Computed values

Task: estimate the PBE result for Si3C5 [No. 215] (remark: doubtful: it includes the strain energy of another functional's geometry).
Answer: formation energy per atom 0.15 eV per atom

Task: estimate the PBEsol result for Co3RuSi8 (cobalt ruthenium silicide) [No. 221].
Answer: formation energy per atom -0.50 eV per atom

Task: estimate the PBEsol result for Sn3Li4GeN4O4 [No. 1].
Answer: formation energy per atom -1.07 eV per atom

Task: estimate the rev-vdW-DF2 result for Hf2CSi [No. 44] (remark: doubtful: it includes the strain energy of another functional's geometry).
Answer: formation energy per atom -0.33 eV per atom

In the lab, In2O3 (R-3c) shows a formation enthalpy of -925.92 kJ/mol, or -1.9193 eV/atom (α, 298 K).
Q: What does PBEsol+D3(BJ) give for corundum-type In2O3 [R-3c] (remark: doubtful: it includes the strain energy of another functional's geometry)?
A: The formation energy per atom is -1.69 eV per atom.

Q: What does PBEsol give for Ga3Al2Sb5 (gallium aluminum antimonide) [No. 44]?
A: The formation energy per atom is -0.11 eV per atom.

Task: estimate the PBEsol result for Ni2PdPtSi2Ge2 [No. 6].
Answer: formation energy per atom -0.52 eV per atom

Q: What does PBEsol give for InGaMgO4 [R3m]?
A: The formation energy per atom is -2.11 eV per atom.

Experimentally, Na2CO3 (C2/m) has a formation enthalpy of -1130.7 kJ/mol (298.15 K).
Q: What does RPBE+D3 give for Na2CO3 [No. 12] (remark: doubtful: it includes the strain energy of another functional's geometry)?
A: The formation energy per atom is -1.77 eV per atom.

Q: What does SevenNet-l3i5 (machine-learned potential) give for IrSnO4 (iridium tin oxide) [No. 65]?
A: The formation energy per atom is -1.15 eV per atom.

Task: estimate the LDA result for the Au-Cu compound AuCu2 [No. 164].
Answer: formation energy per atom 0.06 eV per atom

Task: estimate the PBE result for a sheet of NbMoS4 (niobium molybdenum sulfide) [No. 8] (number of layers: 1) (remark: doubtful: it includes the strain energy of another functional's geometry).
Answer: formation energy per atom -0.98 eV per atom

As measured, CuO (monoclinic, C2/c) has a formation enthalpy of -157.3 kJ/mol, or -0.8152 eV/atom.
Task: estimate the WC result for CuO (copper oxide) [No. 131] (remark: doubtful: it includes the strain energy of another functional's geometry).
Answer: formation energy per atom -0.57 eV per atom

Task: estimate the MS2 result for TiPtSe4 (titanium platinum selenide) [No. 164] (remark: doubtful: it includes the strain energy of another functional's geometry).
Answer: formation energy per atom -0.75 eV per atom

Q: What does PBE+D3(BJ) give for a sheet of MgNSe3 [R-3] (1 layer)?
A: The formation energy per atom is 0.03 eV per atom.

Q: What does SevenNet-l3i5 (machine-learned potential) give for W3Si4Ge2 [No. 42]?
A: The formation energy per atom is -0.22 eV per atom.